Cd2Hg2ZnSe3S2 (space group Cm), +2% biaxial strain in the (100) plane / DFT-PBEsol / volume 26.2 Å³ per atom
SnHg$_3$S$_4$ (space group P$\bar{4}$3m), +2% biaxial strain in (001), no Poisson relaxation / DFT-r2SCAN / mean electron mass 0.32 electron masses
Ta$_2$W$_6$NbCo (space group Amm2) / MACE-MPA-0 (machine-learned potential) / shear modulus (Hill average) 95.16 GPa / Young's modulus (Hill average) 256.8 GPa / Poisson's ratio (Hill average) 0.349 / longitudinal speed of sound in a polycrystal 4.980 km/s / transverse speed of sound in a polycrystal 2.397 km/s / elastic Debye temperature 317.0 K
C$_6$H$_6$AlIO$_2$ (space group P$\bar{1}$) / optB86b-vdW / calculated band gap 3.03 eV
Nb$_2$MoAl (space group Pm$\bar{3}$m) / DFT-PBEsol / volume 16.5 Å³ per atom
FeNi$_2$Se$_4$ (space group C2/m), moments aligned in the same direction / BLYP / density of states within about 0.4 eV of the Fermi level 0.780 states/eV per atom / spin polarisation near the Fermi level -19.16 % / largest spin moment on one atom 0.947 μB
Sn$_3$STe$_2$ (space group Cm) / DFT-PBEsol / shear modulus (Hill average) 27.53 GPa / Young's modulus (Hill average) 67.97 GPa / Poisson's ratio (Hill average) 0.234 / longitudinal speed of sound in a polycrystal 3.559 km/s / transverse speed of sound in a polycrystal 2.096 km/s / elastic Debye temperature 226.6 K
GeSi$_2$ (space group P$\bar{3}$m1), (0001) in-plane biaxial strain of -2.4% / GFN1-xTB (tight binding) / volume 21.9 Å³ per atom